DFT (PBEsol) run on CuLaSb2O7Cl (space group P4/mmm), at 12 GPa finished: net spin moment = 0.1 μB per atom
DFT (r2SCAN) run on Co7Mn (space group Fm-3m), +0.5% biaxial strain in the (110) plane finished: net spin moment = 1.9 μB per atom
HISS run on Pd2Co2Fe7Mn3 (space group P4mm), on the lattice of Mn3Fe7Pt2Pd2 finished: net spin moment = 2.7 μB per atom
DFT (PBEsol) run on Au4V (space group C2/m), +1% biaxial strain in the (100) plane finished: net spin moment = 0.0 μB per atom; vs observed: unstrained Au4V (Ni4Mo type, I4/m): saturation moment per atom 0.184 μB
PBE+U run on Ni2BaGe2O8 (space group P-3) finished: net spin moment = 0.0 μB per atom
LAK run on CuRuC5N6O (space group I4mm) finished: net spin moment = 0.1 μB per atom
DFT-LDA run on Co7Ir5 (space group P3m1) (remark: not the ground state) finished: net spin moment = 0.9 μB per atom
DFT (PBEsol) run on NiCo5Ir (space group Cmmm), +2% biaxial strain in the (100) plane finished: net spin moment = 1.2 μB per atom
DFT (PBEsol) run on Mo2Ti4ZrHfC6 (space group Pm) finished: net spin moment = 0.1 μB per atom
hybrid DFT (HSE06) run on Fe6CAs2 (space group P-31m), at 10 GPa (remark: doubtful: it relaxed to a cell whose proportions differ from the given one's by over 8%) finished: net spin moment = 2.0 μB per atom
DFT (r2SCAN) run on Mn3Co4Al (space group Cmcm) finished: net spin moment = 1.5 μB per atom
DFT (r2SCAN) run on Ti3Co5Al2 (space group P4/mmm) finished: net spin moment = 0.3 μB per atom